Relaxed structures from a DFT study of interstitial Mg at the threading mixed (a+c) dislocation in AlN (P63mc)

They can include metastable forms and reference structures, such as a clean host or a free molecule. Learned potentials proposed many of the starting structures, and made any amorphous part.

The defect in the dipole's cell (Al336MgN336, charge +2), relaxed in r2SCAN:
673
Lattice="18.421 -18.8895 1.8583 18.7425 18.8895 -2.6399 0 0 9.9566" pbc="T T T"
N 22.901 11.656 -1.538
Al 27.469 7.254 -1.415
N 19.843 11.695 -1.404
N 16.709 11.755 -1.435
Al 25.93 9.866 -1.272
N 21.603 14.374 -1.257
Al 13.477 9.96 -1.167
N 18.568 14.408 -1.194
N 15.485 14.505 -1.207
Al 24.428 7.211 -1.082
Al 26.06 4.58 -1.047
Al 15.105 7.213 -1.004
Al 22.875 9.873 -0.995
Al 24.467 12.527 -1.014
Al 18.257 7.217 -0.883
Al 21.366 7.2 -0.909
Al 16.652 9.921 -0.927
Al 19.79 9.89 -0.879
Al 15.151 12.652 -0.867
N 20.441 17.102 -0.931
N 17.38 17.165 -0.878
Al 16.834 4.522 -0.804
Al 19.958 4.52 -0.773
Al 23.035 4.517 -0.845
Al 18.324 12.588 -0.754
Al 21.422 12.568 -0.803
Al 24.858 1.845 -0.674
Al 27.923 2.034 -0.748
Al 34.569 1.053 -0.569
Al 31.41 1.204 -0.574
Al 18.682 1.824 -0.587
Al 21.771 1.819 -0.61
Al 29.479 -0.446 -0.485
Al 17.144 15.334 -0.495
Al 20.149 15.287 -0.529
Al 26.628 -0.823 -0.413
N 31.916 4.732 -0.315
Al 18.984 18.027 -0.212
Al 9.457 0.455 -0.069
Al 33.42 3.718 -0.065
N 7.102 4.408 -0.014
Al 28.351 -3.552 0.054
Al 6.577 0.783 0.066
Al 3.531 0.876 0.087
Al 13.175 -3.676 0.225
N 28.942 4.707 0.308
N 8.83 7.083 0.289
Al 30.256 -6.132 0.437
Al 5.442 3.538 0.396
N 10.389 9.89 0.423
N 10.382 4.268 0.472
N 27.414 7.276 0.466
N 8.726 -4.662 0.628
Al 8.632 3.43 0.602
N 11.965 7.117 0.64
N 25.885 9.894 0.612
Al 11.761 -6.362 0.7
Al 30.55 4.093 0.666
Al 7.19 6.196 0.695
N 7.173 -7.271 0.789
N 26.053 4.558 0.834
N 24.409 7.212 0.805
N 13.513 9.961 0.752
Al 28.991 6.463 0.88
N 15.125 7.206 0.909
N 22.847 9.892 0.897
N 24.409 12.569 0.873
Al 10.248 -9.008 0.969
Al 10.276 -3.858 0.989
N 32.786 -1.501 1.014
N 13.683 4.417 0.956
N 23.054 4.502 1.048
Al 10.364 6.117 1.031
N 18.269 7.216 1.021
N 21.366 7.201 0.987
Al 27.458 9.032 1.038
N 16.662 9.937 0.982
N 19.779 9.909 1.021
N 15.16 12.691 1.041
N 16.859 4.504 1.105
N 19.981 4.508 1.127
N 18.291 12.628 1.15
N 21.376 12.603 1.093
Al 8.744 -6.406 1.198
N 5.842 -4.574 1.173
N 29.805 -1.179 1.166
N 24.925 1.811 1.227
N 28.066 1.955 1.153
Al 11.93 8.966 1.175
N 34.551 1.07 1.33
N 31.417 1.297 1.328
N 12.51 1.616 1.322
N 15.614 1.769 1.306
N 18.711 1.805 1.316
N 21.811 1.8 1.291
Al 25.971 6.352 1.307
Al 13.511 11.784 1.347
Al 27.609 3.753 1.382
Al 13.557 6.26 1.41
Al 24.404 8.989 1.372
N 20.045 15.329 1.368
N 16.946 15.365 1.399
Al 32.857 -3.218 1.535
N 7.813 -1.966 1.502
N 20.522 -0.904 1.518
N 23.616 -0.903 1.5
N 26.736 -0.863 1.486
Al 12.167 3.442 1.533
Al 22.924 6.303 1.544
Al 15.07 9.028 1.462
N 4.758 -1.833 1.623
N 11.328 -1.329 1.628
N 14.355 -0.99 1.626
N 17.437 -0.913 1.557
Al 24.616 3.623 1.639
Al 16.713 6.32 1.596
Al 19.837 6.312 1.635
Al 18.221 9.014 1.594
Al 21.332 8.988 1.561
Al 16.699 11.723 1.636
Al 22.916 11.654 1.552
N 22.33 -14.39 1.719
N 19.218 -14.33 1.743
Al 7.402 -3.745 1.732
N 19.222 -3.609 1.737
N 22.307 -3.615 1.711
Al 34.395 -0.727 1.73
Al 15.325 3.587 1.71
Al 21.551 3.609 1.748
Al 19.84 11.684 1.676
N 18.892 18.062 1.681
N 25.421 -3.601 1.765
N 9.426 0.487 1.792
Al 18.453 3.617 1.77
N 33.371 3.764 1.803
Al 21.574 14.356 1.832
N 16.155 -14.27 1.907
N 24.071 -11.751 1.923
N 20.926 -11.689 1.871
N 19.416 -8.993 1.949
N 22.531 -9.029 1.92
N 17.828 -6.305 1.947
N 20.916 -6.318 1.857
N 24.031 -6.331 1.887
N 16.163 -3.629 1.851
Al 31.311 -0.53 1.858
Al 23.395 0.915 1.927
Al 26.55 0.982 1.874
Al 15.329 14.425 1.885
Al 18.497 14.385 1.892
Al 18.89 -17.957 1.989
N 17.83 -11.645 1.974
N 25.668 -9.057 2.032
N 27.158 -6.316 2.043
Al 4.431 -3.64 2
N 28.565 -3.612 1.956
N 6.58 0.823 1.954
Al 14.135 0.839 2.002
N 3.538 0.902 1.984
Al 17.201 0.903 1.981
Al 20.289 0.909 1.964
N 16.336 -8.973 2.121
N 13.148 -3.755 2.09
Al 29.776 1.918 2.123
Al 33.056 1.982 2.082
Al 20.408 17.08 2.145
Al 20.747 -15.287 2.232
N 14.776 -11.588 2.238
N 14.769 -6.337 2.173
Al 19.01 -1.798 2.195
Al 22.093 -1.798 2.165
Al 25.201 -1.767 2.167
Al 28.34 -1.756 2.163
Al 11.186 0.526 2.175
Al 17.34 17.132 2.199
Al 17.685 -15.23 2.324
Al 15.945 -1.819 2.272
Al 9.503 -1.487 2.337
Al 6.374 -1.012 2.291
N 5.458 3.573 2.303
Al 22.468 -12.621 2.426
N 13.261 -8.965 2.44
N 30.381 -6.137 2.376
Al 17.723 -4.502 2.439
Al 20.781 -4.508 2.358
Al 23.875 -4.509 2.371
Al 12.906 -1.964 2.388
Al 3.292 -0.917 2.366
N 30.395 3.705 2.426
Al 19.373 -12.572 2.458
Al 24.08 -9.95 2.542
Al 20.967 -9.905 2.504
Al 19.384 -7.2 2.511
Al 22.473 -7.222 2.475
Al 27.005 -4.493 2.516
N 8.649 3.441 2.495
Al 16.318 -12.525 2.646
Al 17.89 -9.874 2.613
Al 25.593 -7.238 2.57
N 11.709 -6.336 2.578
Al 14.712 -4.546 2.642
N 7.213 6.214 2.603
N 11.724 -11.583 2.663
Al 27.224 -9.972 2.726
Al 16.334 -7.195 2.682
Al 8.213 1.597 2.655
Al 5.137 1.746 2.671
Al 2.066 1.812 2.69
Al 28.756 -7.154 2.795
N 10.144 -3.652 2.761
Al 31.975 4.596 2.816
N 28.954 6.368 2.759
Al 14.839 -9.833 2.872
N 10.197 -8.988 2.851
N 27.419 8.987 2.919
Al 13.315 -12.424 3.032
Al 13.29 -7.196 3.001
Al 30.346 -4.354 3.028
Al 7.104 4.368 3.049
N 10.418 6.121 2.953
N 8.685 -6.354 3.077
Al 11.702 -4.545 3.093
N 11.969 8.958 3.093
N 32.247 -3.418 3.199
N 25.931 6.304 3.193
Al 11.783 -9.831 3.258
N 27.539 3.653 3.255
N 13.587 6.248 3.32
Al 8.795 7.063 3.348
N 24.371 8.966 3.261
N 13.541 11.803 3.266
Al 10.259 -7.236 3.443
N 12.147 3.453 3.425
N 22.89 6.278 3.438
N 15.09 9.033 3.374
N 22.898 11.658 3.441
N 24.56 3.582 3.53
Al 29.059 4.655 3.457
N 16.71 6.31 3.501
N 19.815 6.299 3.535
N 18.216 9.024 3.498
N 21.313 8.984 3.457
Al 10.345 9.86 3.477
N 16.702 11.768 3.549
N 7.289 -3.657 3.597
N 34.261 -0.756 3.608
N 15.304 3.567 3.617
N 21.507 3.579 3.646
Al 10.419 4.289 3.554
Al 27.472 7.251 3.567
N 19.836 11.703 3.576
Al 8.843 -4.618 3.749
N 31.308 -0.569 3.723
N 18.42 3.593 3.673
Al 11.945 7.117 3.7
Al 25.931 9.864 3.707
N 21.586 14.378 3.723
N 23.337 0.878 3.828
N 26.456 0.938 3.775
Al 13.487 9.944 3.819
N 18.517 14.424 3.789
N 15.366 14.543 3.786
N 18.887 -17.936 3.89
Al 7.218 -7.247 3.889
N 4.34 -3.59 3.89
N 14.107 0.804 3.897
N 17.166 0.869 3.88
N 20.244 0.876 3.864
N 29.595 1.342 3.879
Al 26.065 4.575 3.933
Al 24.429 7.209 3.897
N 11.164 0.556 4.049
N 33.027 2.037 3.965
Al 13.658 4.455 4.017
Al 15.109 7.209 3.976
Al 22.875 9.873 3.983
Al 24.466 12.526 3.964
N 20.429 17.105 4.043
N 20.751 -15.264 4.134
N 18.968 -1.833 4.093
N 22.051 -1.832 4.065
N 25.148 -1.805 4.065
N 28.259 -1.709 4.063
Al 32.666 -1.66 4.133
Al 23.036 4.517 4.133
Al 18.257 7.219 4.096
Al 21.366 7.202 4.069
Al 16.651 9.925 4.051
Al 19.789 9.895 4.099
Al 15.136 12.658 4.12
N 17.361 17.172 4.096
N 17.67 -15.21 4.217
N 15.903 -1.86 4.167
N 9.443 -1.381 4.239
N 6.304 -0.956 4.192
Al 27.897 2.009 4.241
Al 16.835 4.521 4.175
Al 19.958 4.52 4.205
Al 18.316 12.599 4.228
Al 21.419 12.57 4.176
N 22.473 -12.6 4.327
Al 5.85 -4.593 4.275
N 17.678 -4.536 4.332
N 20.748 -4.534 4.256
N 23.85 -4.534 4.273
N 12.885 -2.021 4.266
N 3.214 -0.87 4.263
Al 24.854 1.841 4.296
N 19.36 -12.558 4.353
N 20.955 -9.901 4.402
N 24.087 -9.943 4.447
N 19.355 -7.214 4.406
N 22.462 -7.232 4.377
N 26.974 -4.491 4.412
Al 34.528 1.012 4.393
Al 31.461 1.182 4.436
Al 12.51 1.681 4.393
Al 15.594 1.798 4.38
Al 18.682 1.823 4.391
Al 21.77 1.818 4.366
Al 20.126 15.292 4.446
N 16.283 -12.518 4.533
N 17.859 -9.876 4.505
N 25.604 -7.241 4.481
N 14.648 -4.587 4.525
Al 29.58 -0.527 4.497
N 8.157 1.662 4.545
Al 17.066 15.353 4.489
Al 17.425 -17.009 4.624
N 27.245 -9.986 4.639
N 16.285 -7.219 4.57
Al 7.758 -2.039 4.604
Al 17.416 -0.89 4.635
Al 20.49 -0.887 4.595
Al 23.568 -0.881 4.575
Al 26.642 -0.82 4.555
N 2.006 1.849 4.586
N 5.087 1.792 4.568
N 28.767 -7.206 4.706
Al 4.725 -1.862 4.702
Al 11.302 -1.207 4.725
Al 14.341 -0.947 4.703
N 31.847 4.657 4.671
Al 19.256 -14.361 4.828
Al 22.352 -14.417 4.795
N 14.784 -9.867 4.759
Al 19.203 -3.594 4.817
Al 22.273 -3.601 4.784
Al 25.36 -3.578 4.825
Al 18.974 18.03 4.764
N 13.231 -12.523 4.911
N 13.229 -7.234 4.884
Al 20.903 -6.308 4.935
N 30.107 -4.43 4.851
Al 16.16 -3.603 4.937
Al 9.455 0.455 4.91
Al 33.407 3.703 4.922
Al 16.209 -14.308 4.997
Al 24.063 -11.762 4.993
Al 20.939 -11.7 4.951
Al 19.424 -8.992 5.031
Al 22.521 -9.028 4.994
Al 17.83 -6.294 5.032
Al 24.004 -6.322 4.959
N 11.616 -4.629 4.96
Al 28.493 -3.514 4.973
Al 6.573 0.783 5.044
N 7.097 4.405 4.963
Al 17.86 -11.657 5.06
N 11.733 -9.876 5.138
Al 25.645 -9.058 5.099
Al 27.134 -6.294 5.106
Al 3.522 0.875 5.065
Al 16.357 -8.976 5.213
Al 13.175 -3.677 5.203
Al 14.814 -11.628 5.34
N 10.201 -7.276 5.322
Al 14.789 -6.316 5.269
N 28.957 4.659 5.311
N 8.823 7.072 5.265
Al 30.281 -6.221 5.411
Al 5.437 3.537 5.375
N 10.381 4.265 5.45
N 27.423 7.26 5.444
N 10.369 9.851 5.394
Al 13.303 -8.975 5.536
N 8.724 -4.663 5.607
Al 8.629 3.429 5.579
N 11.965 7.112 5.618
N 25.889 9.888 5.59
Al 11.761 -6.364 5.679
Al 30.524 3.928 5.733
Al 7.185 6.19 5.673
N 13.511 9.963 5.739
Al 11.779 -11.61 5.763
N 7.172 -7.272 5.768
N 26.053 4.553 5.814
N 24.411 7.21 5.783
Al 10.249 -9.01 5.95
N 13.683 4.416 5.934
Al 28.999 6.43 5.863
N 15.125 7.207 5.889
N 22.848 9.89 5.875
N 24.412 12.566 5.851
Al 10.275 -3.86 5.967
N 32.714 -1.529 6.029
N 23.048 4.505 6.025
Al 10.361 6.113 6.009
N 18.268 7.218 5.999
N 21.365 7.202 5.964
Al 27.462 9.021 6.015
N 16.658 9.943 5.959
N 19.779 9.908 5.998
N 15.146 12.723 6.027
N 27.957 1.941 6.116
N 16.857 4.504 6.083
N 19.977 4.509 6.105
N 18.293 12.63 6.13
N 21.379 12.6 6.072
Al 8.744 -6.408 6.177
N 5.836 -4.574 6.152
N 24.885 1.817 6.2
Al 11.927 8.958 6.154
N 34.534 1.084 6.289
N 31.467 1.316 6.317
N 12.509 1.615 6.301
N 15.611 1.769 6.284
N 18.706 1.806 6.293
N 21.796 1.802 6.268
Al 25.973 6.347 6.284
Al 13.49 11.796 6.333
N 20.07 15.333 6.342
N 29.569 -0.572 6.373
Al 27.605 3.734 6.377
Al 13.557 6.259 6.388
Al 15.068 9.031 6.441
Al 24.405 8.986 6.35
N 17.013 15.388 6.385
N 17.355 -16.985 6.513
Al 32.553 -3.275 6.507
N 7.811 -1.966 6.48
N 17.433 -0.913 6.535
N 20.51 -0.904 6.495
N 23.583 -0.899 6.475
N 26.637 -0.841 6.451
Al 12.166 3.441 6.511
Al 22.924 6.304 6.522
Al 21.332 8.988 6.539
Al 22.918 11.651 6.53
N 4.753 -1.832 6.6
N 11.327 -1.33 6.606
N 14.353 -0.99 6.604
Al 24.607 3.627 6.617
Al 16.712 6.321 6.574
Al 19.836 6.314 6.613
Al 18.219 9.017 6.571
Al 16.694 11.731 6.612
N 22.325 -14.392 6.697
N 19.207 -14.337 6.722
Al 7.399 -3.745 6.71
N 19.215 -3.61 6.715
N 22.289 -3.615 6.686
N 25.364 -3.591 6.729
Al 34.367 -0.727 6.656
Al 15.324 3.587 6.689
Al 18.45 3.618 6.748
Al 21.546 3.611 6.726
Al 19.841 11.681 6.654
N 18.938 18.073 6.658
N 20.921 -11.692 6.85
N 20.912 -6.32 6.836
N 16.16 -3.63 6.829
Al 31.326 -0.533 6.836
N 9.425 0.486 6.771
N 33.378 3.784 6.791
Al 21.587 14.354 6.807
N 16.136 -14.277 6.883
N 24.068 -11.752 6.901
N 19.412 -8.996 6.927
N 22.528 -9.031 6.898
N 17.824 -6.308 6.926
N 24.024 -6.331 6.866
N 28.443 -3.506 6.875
N 6.579 0.823 6.932
Al 20.279 0.909 6.942
Al 23.369 0.918 6.906
Al 26.474 0.988 6.859
Al 29.6 1.378 6.913
Al 18.529 14.388 6.863
Al 15.4 14.481 6.856
Al 18.873 -17.965 6.969
N 17.821 -11.649 6.952
N 25.667 -9.058 7.009
N 27.16 -6.296 7.024
Al 4.424 -3.64 6.978
Al 14.133 0.839 6.981
N 3.534 0.902 6.961
Al 17.198 0.902 6.96
N 16.328 -8.982 7.1
N 13.147 -3.756 7.069
Al 22.072 -1.799 7.143
Al 25.148 -1.764 7.143
Al 28.224 -1.643 7.123
Al 33.059 2.005 7.082
Al 20.435 17.079 7.124
Al 20.739 -15.29 7.21
N 14.753 -11.614 7.221
N 14.767 -6.34 7.152
Al 19.002 -1.799 7.173
Al 11.185 0.525 7.153
Al 17.406 17.145 7.169
Al 17.669 -15.242 7.299
N 30.302 -6.271 7.318
Al 20.769 -4.51 7.336
Al 23.842 -4.511 7.347
Al 15.942 -1.82 7.25
Al 9.502 -1.487 7.315
Al 6.372 -1.012 7.268
Al 3.287 -0.916 7.342
N 5.457 3.573 7.281
Al 19.367 -12.576 7.436
Al 22.464 -12.623 7.404
N 13.257 -8.972 7.418
Al 17.718 -4.505 7.418
Al 12.905 -1.965 7.367
Al 24.077 -9.951 7.519
Al 20.964 -9.908 7.482
Al 19.381 -7.203 7.489
Al 22.468 -7.226 7.453
Al 25.585 -7.236 7.543
Al 26.901 -4.458 7.452
N 8.647 3.441 7.471
N 30.415 3.719 7.496
Al 16.31 -12.532 7.626
N 11.715 -11.597 7.638
Al 17.886 -9.878 7.592
N 11.709 -6.339 7.556
Al 14.71 -4.548 7.621
Al 8.212 1.597 7.634
Al 5.136 1.746 7.649
N 7.213 6.215 7.582
Al 27.211 -9.992 7.706
Al 16.33 -7.201 7.66
Al 29.786 -4.553 7.692
N 10.145 -3.653 7.739
Al 2.063 1.812 7.667
N 28.949 6.382 7.738
N 10.198 -8.993 7.829
Al 28.708 -7.234 7.788
Al 31.967 4.632 7.785
Al 14.829 -9.849 7.85
N 10.417 6.122 7.931
N 27.417 8.99 7.897
Al 13.285 -12.473 8.01
Al 13.288 -7.202 7.979
Al 7.105 4.369 8.028
N 8.686 -6.357 8.055
Al 11.703 -4.548 8.071
N 11.964 8.963 8.07
Al 11.781 -9.843 8.237
N 27.527 3.66 8.244
N 25.928 6.308 8.171
N 24.37 8.966 8.239
N 13.514 11.842 8.244
N 32.434 -3.224 8.329
N 13.585 6.25 8.298
Al 8.796 7.066 8.33
Al 10.26 -7.241 8.422
N 12.147 3.454 8.403
Al 29.062 4.65 8.401
N 22.889 6.277 8.417
N 15.084 9.042 8.352
N 21.314 8.982 8.435
N 34.404 -0.654 8.543
N 24.557 3.583 8.51
Al 10.42 4.29 8.533
N 16.708 6.312 8.48
N 19.814 6.298 8.513
N 18.217 9.02 8.475
Al 10.346 9.871 8.47
N 7.293 -3.658 8.574
N 15.304 3.568 8.595
N 21.506 3.579 8.625
Al 8.845 -4.621 8.726
N 31.328 -0.632 8.724
N 18.419 3.594 8.652
Al 11.944 7.121 8.679
N 20.244 0.877 8.844
N 23.339 0.88 8.81
N 26.464 0.947 8.773
N 29.57 1.308 8.804
N 18.881 -17.934 8.868
Al 7.221 -7.252 8.866
N 4.35 -3.591 8.867
N 14.107 0.804 8.875
N 17.166 0.87 8.859
N 22.046 -1.831 9.045
N 28.218 -1.706 9
N 11.165 0.556 9.027
N 33.027 2.03 8.972
Al 13.658 4.457 8.995
N 20.75 -15.264 9.111
N 15.903 -1.859 9.146
N 18.966 -1.832 9.072
N 25.134 -1.805 9.051
Al 32.906 -1.497 9.063
N 17.669 -15.208 9.191
N 20.741 -4.534 9.235
N 12.886 -2.021 9.244
N 9.445 -1.382 9.217
N 6.312 -0.956 9.169
N 3.232 -0.868 9.24
N 19.361 -12.558 9.33
N 22.473 -12.601 9.305
Al 5.856 -4.596 9.251
N 17.676 -4.534 9.31
N 23.828 -4.536 9.252
N 20.955 -9.902 9.38
N 24.085 -9.946 9.425
N 19.355 -7.214 9.384
N 22.457 -7.235 9.355
N 26.903 -4.506 9.362
Al 12.511 1.682 9.371
Al 15.594 1.799 9.359
N 16.289 -12.51 9.511
N 17.862 -9.874 9.483
N 25.591 -7.25 9.451
N 16.286 -7.215 9.547
N 14.648 -4.585 9.503
N 29.932 -4.409 9.527
N 8.16 1.663 9.523
N 5.093 1.794 9.547
Al 17.414 -17.009 9.594
N 27.245 -9.983 9.622
Mg 30.781 -2.613 9.596
Al 7.762 -2.041 9.582
Al 17.416 -0.889 9.614
Al 20.487 -0.886 9.575
Al 23.561 -0.879 9.559
N 2.018 1.854 9.564
N 14.789 -9.856 9.734
N 28.757 -7.191 9.703
Al 4.736 -1.864 9.68
Al 11.303 -1.206 9.704
Al 14.341 -0.946 9.681
Al 19.255 -14.36 9.804
Al 22.352 -14.417 9.773
Al 19.2 -3.593 9.797
Al 22.263 -3.6 9.767
Al 25.324 -3.579 9.82
N 13.242 -12.491 9.884
Al 20.939 -11.7 9.929
N 13.23 -7.231 9.862
Al 20.901 -6.308 9.914
Al 23.997 -6.325 9.938
N 11.617 -4.628 9.939
Al 16.16 -3.602 9.916
Al 16.217 -14.298 9.977
Al 24.063 -11.763 9.972
Al 17.865 -11.653 10.039
Al 19.425 -8.99 10.009
Al 22.52 -9.029 9.973
Al 17.831 -6.292 10.01
N 11.733 -9.87 10.118
Al 25.641 -9.062 10.079
Al 27.104 -6.305 10.091
Al 16.36 -8.97 10.189
Al 14.79 -6.314 10.246
Al 14.82 -11.614 10.311
N 10.201 -7.274 10.3
Al 13.304 -8.972 10.512
Al 11.78 -11.606 10.736
N 17.379 -16.961 11.492
